Calculated properties

1. lanthanum digermanide (1 1 1) (space group Cmmm, no. 65): r²SCAN adsorption energy of whole H2O in r2SCAN -0.93 eV
2. Sr2NiRh3 (space group R-3m), (0001) surface: r²SCAN adsorption energy of whole H2O in r2SCAN -0.91 eV
3. Na3InBi2 (2 1 -1) (space group P2_1/c, no. 14): r²SCAN adsorption energy of whole H2O in r2SCAN -0.81 eV
4. Pd5B2 (space group C2/c), (100) surface: r²SCAN adsorption energy of whole H2O in r2SCAN -0.56 eV